First-principles data

α-cristobalite SiO2(101) with 4.9 single silanols per nm², reaction O-VO(OiPr)2* + H2O → O-V(OH)2(OiPr)2* (addition across a double bond; following O-H* + VO(OiPr)3 → O-VO(OiPr)2* + iPrOH; the grafted V is bonded to one O of the surface), 1.63 nm² cell by ωB97M-V//r2SCAN+rVV10 (remark: not checked against measurements) → pre-reaction adsorption energy, negative when bound -0.66 eV, E$_{rxn}$ (product vs. separated reactants) 0.55 eV, best-site reaction energy, separated reactants to product (best of the sites found) 0.38 eV
scandium trialuminide [#221], V_Al at the (111) CTB (coherent twin boundary), mirror-type twin boundary, with respect to the same species on its bulk site by r2SCAN (VASP) (remark: not checked against measurements) → site energy at 0.0 Å from the fault center with 8 Al and 4 Sc neighbors -0.136 eV, site energy at 2.3 Å from the fault center with 8 Al and 4 Sc neighbors 0.045 eV, site energy at 4.7 Å from the fault center with 8 Al and 4 Sc neighbors 0.022 eV
hydroxyl-terminated monoclinic HfO$_2$($\bar{1}$11) with 2.3 terminal and 2.3 bridged OH per nm², band of the rock of CH3 bonded to Si (the 3rd highest in wavenumber of 3 such; one mode per cell) at the reacting site after the step O-H* + SiMe3Cl → O-SiMe3* + HCl, computational cell 1.3 nm² in area by rev-vdW-DF2 (remark: not checked against measurements; the product may have lower forms) → out-of-plane IR intensity per cell 0.0 km/mol
CO$_2$ on bare h-La$_2$O$_3$(0001), molecular adsorbate, areal density 0.83 nm⁻² by ωB97M-V//r2SCAN+rVV10 (remark: a bond of the surface opens) → adsorption energy, negative when adsorption is favourable -1.44 eV